DFT results

Ge9Si7 in Cm, neutral Si vacancy (site 1 of 7), 48-atom cell, Si-rich by r2SCAN meta-GGA → formation energy 3.17 eV
Sn2TeS6 in #162, sheet, 1 layer by r2SCAN+D3(BJ) → calculated direct band gap 1.958 eV
LaNiBi in #194, bismuth-site lead (Pb(Bi)), 1 in 12 by r2SCAN meta-GGA → ΔE_sub 0.67 eV
W2Mo7Pt3 in #6 by optB88-vdW → D(E) averaged from about 0.4 eV below to about 0.4 eV above EF 0.826 states/eV per atom
Mo5S3Se7 in Cm, sheet, 2 layers by rVV10 → effective mass of electrons 0.56 m₀
In3GaAl2Sb6 in #3, neutral antimony vacancy (V(Sb)) (next to 1 Al, 1 Ga and 2 In), 24-atom cell, from the pure elements by DFT-LDA (remark: doubtful: it includes the strain energy of another functional's geometry) → formation energy 2.58 eV
TaRh7 in #225 by DFT (PBEsol) → D(E) averaged from about 0.4 eV below to about 0.4 eV above EF 1.024 states/eV per atom
CsHSe (100) in #11, 9.5 Å film by mBEEF (remark: doubtful: it includes the strain energy of another functional's geometry) → surface energy σ 0.17 J/m²
Cs2HgF4 in #139 by N12-SX → calculated direct band gap 4.995 eV
Zr4AuAs in P4/mcc, (101) surface, 4.2 Å film by r2SCAN meta-GGA → electron work function 3.66 eV
LaTi15Ni8 in #44 by r2SCAN meta-GGA → length of lattice vector a 8.015 angstrom, unit-cell edge length b 8.046 angstrom, c-axis lattice parameter 11.37 angstrom
SrHfO3 in Cmcm, Rh substituting for Sr (4-fold site), 1 in 8 by r2SCAN meta-GGA → total spin moment ms of the cell 3 μ_B, maximum site-projected spin moment 2.210 μ_B
MgScAlO4 in #74, neutral interstitial fluorine (F(i)), 28-atom cell by MS2 → total spin moment ms of the cell 1 μ_B, maximum site-projected spin moment 0.439 μ_B
Ta4InSe4S4 (001) in #216, 10.4 Å film by HSE06 hybrid DFT (remark: doubtful: it includes the strain energy of another functional's geometry) → surface energy σ 0.24 J/m²
CoNiGe (10-10) in #189, 17.1 Å film by DFT (PBEsol) (remark: doubtful) → magnetization M 0.11 μ_B/atom
YNbN2 (11-20) in #194, 6.3 Å film by DFT-LDA (remark: doubtful: it includes the strain energy of another functional's geometry) → surface energy σ 2.87 J/m²
OsTlO3 in R-3, (11-20) surface, 5.4 Å film by HISS → electron affinity χ 3.58 eV
PdIn in #221, indium-site rhodium (Rh(In)), 12.5% Rh by r2SCAN meta-GGA → length of lattice vector a 3.240 angstrom, average distance from the dopant site to its 8 nearest neighbors 2.813 angstrom, ΔV_atom/V_atom -2.457 %
ordered Sr0.5Ca0.5AuGa in #164 by PET-MAD-S 1.6 (machine-learned potential) → G_VRH 20.83 GPa, Young's modulus E in the Hill approximation 54.84 GPa, C11 120.7 GPa, C12 55.91 GPa, C13 46.68 GPa, C33 37.74 GPa
Rb2CoS2 in #72 by mTASK (remark: not the ground state) → maximum site-projected spin moment 2.607 μ_B
MnNi5, (10-10) film, about 7 Å thick ({11-20} on the underlying hexagonal axes), with Pd for the outermost Ni by DFT (PBEsol) → mean NN distance 2.440 angstrom, vertical distance between the top and bottom atoms 6.731 angstrom, nearest-neighbour distance from a substitution site to the rest of the slab 2.493 angstrom
KZnSb (11-20) in #194, 9.0 Å film by HSE06 hybrid DFT → surface energy σ 0.43 J/m²
W5MoAl2 in P-4m2, neutral Mo vacancy, 32-atom cell by DFT (PBEsol) → D(E) averaged from about 0.4 eV below to about 0.4 eV above EF 0.470 states/eV per atom
Zr2TiFe2Cu in #139 by PET-OMat-S (machine-learned potential) → transverse wave speed cT in a polycrystalline solid 2.331 km s⁻¹, Debye temperature (elastic) 313.4 K